First-principles data

Calculations on Cl on S's site next to N on S's site in 2H-MoS2 [P63/mmc] (2H polytype, at the measured lattice, charge 0, atom: Mo with 1 N at 2.00 Å, 4 S at 2.40 Å and 1 Cl at 2.52 Å, 2.0 Å from the defect) with PBEsol ΔSCF on r²SCAN geometries (remark: such values missed their lab check, which had only other elements) yield a Mo 3d binding energy shift with respect to the pristine bulk of 0.24 eV.